First-principles data

## VW2NbC4 (space group Cmmm)
DFT (r2SCAN) results
near-Fermi-level density of states (DOS, window half-width ≈ 0.2 eV): 0.469 states/eV per atom

## TiWS2Te2 (space group P-6m2), under uniaxial strain of -1% in the [11-20] direction
optB88-vdW results
maximum site-projected spin moment: 0.113 μB

## HfPt4 (space group I4/m)
DFT (PBEsol) results
cell volume per atom: 15.8 Å3/atom

## HgBeZnTe3 (space group P3m1)
DFT (PBEsol) results
elastic stiffness c13: 31.54 GPa
elastic stiffness c33: 98.90 GPa
elastic stiffness c44: 20.62 GPa
polycrystalline Poisson's ratio ν (Hill average): 0.303
polycrystalline longitudinal sound velocity: 3.471 km/s
transverse elastic wave velocity in the polycrystal: 1.844 km/s

## LiAu2Si (space group Fm-3m)
DFT (PBEsol) results
lowest Γ-point phonon frequency excluding acoustic modes (imaginary reported as negative): 77.57 cm^-1
300 K electron mean free path: 5.993 nm

## NbW2 (space group Fd-3m)
r²SCAN+rVV10 results
near-Fermi-level density of states (DOS, window half-width ≈ 0.2 eV): 1.003 states/eV per atom

## MgAl2Se4 (space group I-42m)
DFT (r2SCAN) results
remark: without LO-TO splitting
ω_max(Γ): 418 cm^-1

## NaNbO3 (space group P4mm)
DFT (PBEsol) results
lowest Γ-point phonon frequency excluding acoustic modes (imaginary reported as negative): -53.28 cm^-1

## TaWSe2Te2 (space group P3m1)
hybrid DFT (HSE06) results
remark: doubtful: it includes the strain energy of another functional's geometry
formation enthalpy: -0.49 eV/atom

## Co2Zn2Ge (space group P-3m1), under uniaxial strain of -0.8% in the [11-20] direction
DFT (r2SCAN) results
average lateral strain: 0.263 %

## ordered Mg0.25Cd0.75S (space group C2/m)
OFR2 results
cell volume per atom: 19.3 Å3/atom

## TiPd2 (space group I4/mmm), +2% uniaxial strain along [100]
PET-OMAD-S (machine-learned potential) results
energy difference ΔE with respect to the unstrained lattice: -0.808 meV/atom
uniaxial stress (tension positive): -0.783 GPa

## TaNbMoPd (space group F-43m)
MACE-MPA-0 (machine-learned potential) results
lowest Γ-point phonon frequency excluding acoustic modes (imaginary reported as negative): 139.7 cm^-1

## LaFBr2 (space group P63/mmc), under uniaxial strain of -0.75% in the [11-20] direction
PBEsol+D3(BJ) results
remark: doubtful: it relaxed to a cell whose proportions differ from the given one's by over 8%
lowest Γ-point phonon frequency excluding acoustic modes (imaginary reported as negative): 31.23 cm^-1

## FeCo2PtN (space group P4/mmm)
hybrid DFT (HSE06) results
cell volume per atom: 11.5 Å3/atom

## In4NSbPAs (space group Cm)
optB88-vdW results
calculated energy gap: 0.00 eV